Crystal; Symmetry; Case; Theory; Remark; Direction-averaged hole mass m_h (harmonic mean) [m0]
trigonal Y3ScO6; P3m1, trigonal; with the lattice vectors of La3ScO6; GGA-PBE; doubtful; 1.231